DFT results

Cd₂HgSe₃ (I4̄m2, no. 119) / DFT-LDA / calculated E_gap (HOMO-LUMO): 0.000 eV
GaS (R3̄m, no. 166), Ti dopant on a Ga site (Ti_Ga), 7.14% Ti substitution / HSE06+D3(BJ) / calculated E_gap (HOMO-LUMO): 1.899 eV / total spin magnetic moment of the cell: 1 μ_B / maximum site-projected spin moment: 0.870 μ_B